sodium indium bromide NaInBr4 [P3m1, trigonal], -0.5% [11-20] uniaxial strain by PBE+D3(BJ) → elastic strain energy 0.042 meV atom⁻¹, σ (uniaxial, tension positive) -0.096 GPa